## titanium tin sulfide (TiSnS4), atomically thin sheet, biaxial in-plane strain ε = +1.5%
MACE-MPA-0 (machine-learned potential) results
remark: without LO-TO splitting
top zone-centre optical mode: 290 cm^-1

## BaPbZrNbO6 [P4mm, no. 99]
r2SCAN results
DOS near E_F (about ±0.2 eV): 0.282 states/eV per atom

## SnGeSi4 [Imm2, no. 44]
GFN1-xTB (tight binding) results
atomic volume: 23.9 Å^3/atom

## monoclinic Nb6C5 [C2/m]
r2SCAN results
DOS near E_F (about ±0.4 eV): 0.326 states/eV per atom

## Li3Ga3NbO8 [R-3m]
MACE-MPA-0 (machine-learned potential) results
elastic modulus C44: 24.02 GPa
VRH Poisson's ratio: 0.302
longitudinal wave speed c_L in a polycrystal: 5.775 km/s
v_t (polycrystal): 3.078 km/s
Debye characteristic temperature from elastic data: 468.9 K

## intermetallic TaRu2Ag [Fm-3m, no. 225], P = 10 GPa
LDA+SOC results
computed E_gap: 0.00 eV

## InGaAl2O6 [R3], +1.2% biaxial strain in the (0001) plane
PBE0@PBE results
computed minimum direct energy gap: 5.263 eV

## ordered WS0.5Se1.5 [P-6m2, no. 187]
PBE+D3(BJ) results
atomic volume: 19.2 Å^3/atom

## Cd3HgSe3Te [P3m1, no. 156]
r2SCAN results
remark: doubtful: so small a gap may close between the k-points
computed E_gap: 0.08 eV

## Ge11Si [P3m1]
GFN1-xTB (tight binding) results
lowest optical-branch frequency at the BZ center (negative for an imaginary mode): 33.55 cm^-1

## 4H-SiC [P63mc, no. 186]
r2SCAN+D3(BJ) results
relative energy vs. the R3m polymorph: -0.07 meV atom⁻¹

## Ge2ZrSnO6 [Fm-3m, no. 225]
PBEsol results
atomic volume: 13.3 Å^3/atom

## cobalt platinum nickel silicide (CoPt3Ni2Si3) [I-4m2, no. 119]
r2SCAN results
E_f: -0.14 eV/atom

## Li4H3O3I [P21/m]
PW91 results
VRH shear modulus G: 8.58 GPa
E_Hill: 22.48 GPa
VRH Poisson's ratio: 0.310
longitudinal wave speed c_L in a polycrystal: 3.738 km/s
v_t (polycrystal): 1.960 km/s

## ordered PbS0.5Se0.5 [C2/m, no. 12]
PBEsol results
remark: without LO-TO splitting
top zone-centre optical mode: 203 cm^-1

## hafnium ruthenium nickel silicide (Hf2RuNiSi2) [R-3m, no. 166], P = 6 GPa
PBE results
DOS near E_F (about ±0.2 eV): 0.270 states/eV per atom